First-principles data

compound; symmetry; theory; remark; mixing energy relative to K3H2F and Na3H2F in the I4/mmm structure [meV/atom]
KNa5H4F2; Cmmm; MS0; -; 38.10
FH2KNa2; Amm2; MS0; -; 51.51
FH2K2Na; Cmcm; HSE06; doubtful: it includes the strain energy of another functional's geometry; 31.27